HfTaSnTe6 in P3m1, trigonal (+1% strain applied along the [11-20] axis) was studied in rev-vdW-DF2, where its density of states within about 0.2 eV of the Fermi energy equals 0.593 states/eV per atom, its strain energy equals 0.493 meV atom⁻¹ and its uniaxial stress (+ tensile, − compressive) equals 0.575 GPa. A 2D sheet of Re2MoS6 was studied in SCAN, where its work function Φ equals 4.25 eV. Within AM05, K2CdSnBr6 in R3, rhombohedral is found to have an enthalpy of formation of -1.31 eV per atom. Within DFT-PBEsol, Y6MoO12 in R-3, rhombohedral is found to have a volume per atom of 13.2 Å³ per atom. gamma-lead tetragermanate was studied in DFT-PBEsol, where its K_0 equals 114 GPa. ordered RhAl0.5In0.5 in P-3m1, trigonal was studied in MACE-MPA-0 (machine-learned potential), where its volume per atom equals 15.3 Å³ per atom. Within DFT-r2SCAN, NbMoNi2Co4 in Cmmm, orthorhombic (at the lattice parameters of NbMoIr2Co4) is found to have a magnetization M of 0.27 μB per atom. Within DFT (LDA), TaPd in Pm-3m, cubic is found to have a calculated electronic band gap of 0.00 eV. Within PET-OMAD-S (machine-learned potential), Au3InSnBi in R3, rhombohedral is found to have an enthalpy of formation of -0.07 eV per atom. Within DFT-PBEsol, manganese tetraboride in Pnnm, orthorhombic (+0.75% strain applied along the [100] axis) is found to have a magnetization M of 0.10 μB per atom. Sn3Pt2Se10 in P-3m1 (-1% biaxial strain in the (0001) plane) was studied in r2SCAN+D3(BJ), where its lattice parameter along the a axis equals 3.747 Å, its c-axis lattice parameter equals 29.43 Å, its crystallographic density D_x equals 7.128 g/cm^3, its average distance from each atom to its closest neighbor equals 2.621 Å, its shortest center-to-vertex distance in the Sn coordination polyhedron equals 2.690 Å and its distance from Sn to its farthest first-shell neighbor equals 2.694 Å. Mn2PdNi6 in C2/m was studied in MS1, where its magnetization M equals 1.35 μB per atom. Within rev-vdW-DF2, Sn2MgO3 in Pmn2_1, orthorhombic is found to have a calculated electronic band gap of 1.34 eV. Within OFR2, TaCo7 in Fm-3m, cubic is found to have an enthalpy of formation of -0.01 eV per atom. LiAgIn2Se4 in I-4, tetragonal was studied in DFT-HSE06, where its lattice parameter along the a axis equals 6.091 Å, its c-axis lattice parameter equals 11.78 Å, its crystallographic density D_x equals 5.017 g/cm^3, its average distance from each atom to its closest neighbor equals 2.589 Å, its shortest center-to-vertex distance in the In coordination polyhedron equals 2.598 Å and its distance from In to its farthest first-shell neighbor equals 2.601 Å. Within optB88-vdW+U, Ge6SnSSe6 in R3m, rhombohedral is found to have a calculated minimum vertical band gap of 0.467 eV. Within DFT-PBEsol, manganese hexafluorotitanate in Fm-3m, cubic ((111)-plane biaxial strain: -1%) (remark: doubtful: the differences between the cells may be largely numerical noise or rounding) is found to have an orbital contribution to the magnetic moment of the most magnetic element of -0.001 μ_B. Within PET-OMat-S (machine-learned potential), URuGa5 in P4/mmm, tetragonal (remark: not the ground state) is found to have a lowest q = 0 optical phonon frequency ν_opt (minus sign if imaginary) of 92.04 cm^-1. TiIr2Ge in Fm-3m was studied in PBEsol+DMFT, where its largest screened d-shell local moment in the paramagnetic phase equals 0.126 μ_B, its max. d-shell μ_inst equals 1.513 μ_B and its m*/m_band equals 1.039. Within DFT-r2SCAN, Mg2Hg5STe6 in Cm, monoclinic (remark: doubtful: the gap is so narrow that the bands may be inverted) is found to have an effective mass of electrons of 0.04 m_e. Cs2AuH5 in I4mm (-3% biaxial strain in the (001) plane) was studied in PBEsol+D4, where its hole effective mass m_h* harmonically averaged over directions equals 1.118 m_e, its strain energy equals 2.035 meV atom⁻¹ and its mean in-plane stress σ_∥ (positive = tensile) equals -0.516 GPa. TiSi3VC5 in P3m1, trigonal was studied in GAM, where its enthalpy of formation equals 0.22 eV per atom. CoAu5Al2Bi2 in P3m1, trigonal (at the lattice parameters of CoAu5In2Bi2) was studied in DFT-PBEsol (remark: doubtful), where its density of states within about 0.2 eV of the Fermi energy equals 0.486 states/eV per atom. Within DFT-HSE06, Pd6Si in P4/mmm, tetragonal (at 4 GPa) is found to have a volume per atom of 14.7 Å³ per atom. Within DFT-PBEsol, ordered ScAs0.5Sb0.5 in Fd-3m, cubic is found to have an enthalpy of formation of -1.18 eV per atom. Ta7Pd in Pm-3, cubic was studied in SevenNet-0 (machine-learned potential), where its K_0 equals 217 GPa. SrMoF6 in C2/m, monoclinic was studied in DFT-r2SCAN, where its magnetization M equals 0.25 μB per atom. Hf2RePt in P4/mmm, tetragonal was studied in PET-OMAD-S (machine-learned potential), where its volume per atom equals 17.4 Å³ per atom. HfVS2Se2 in P-3m1 was studied in DFT (LDA), where its enthalpy of formation equals -1.17 eV per atom. Within DFT-PBEsol, Al7NP3As3 in R3m, rhombohedral (at the lattice parameters of Ga7NP3As3) (remark: doubtful: the gap is so narrow that the bands may be inverted) is found to have an effective mass of electrons of 0.18 m_e. Within DFT (LDA), YIr2P2 in P4/nmm, tetragonal is found to have a calculated electronic band gap of 0.00 eV. Within DFT-r2SCAN, Hf5TaVC3 in P3m1 (at 4.5 GPa) is found to have a volumetric strain of -3.038 %.